We ran LDA on r²SCAN+rVV10 geometries on an isolated ZrO₂(111) slab of 5 cation planes built from the cubic P4̄3m phase (at +1.5% biaxial strain, bare, held to its symmetry) (remark: not checked against measurements; keeps its phase only while its symmetry is held) and found that its surface energy σ (mean of both faces, relative to the equally strained crystal) is 1.48 J m⁻², its E − E_bulk(monoclinic P21/c, unstrained) is 523.5 meV per cation and its absolute difference in E_vac between the top and bottom surfaces is 0.08 eV.
We ran r²SCAN-D4/SMD//B3LYP-D4 on the aqueous cleavage of the Si-C bond of Si(OH)3-CH2OH (a cluster model of a low-k film, as made or after a plasma) by acid hydrolysis with H3O⁺ (1 M etchant, +3 explicit H2O, dissociative route) (remark: this method missed its lab check; no saddle was found, so a constrained structure stands in for it; probably too high, as the hydronium must stay beside the bond) and found that its Gibbs free energy ΔG at 25 °C of the second transition state, in which the Si–O bond forms and hydrogen is transferred, referenced to infinitely separated reactants is 116.6 kJ mol⁻¹.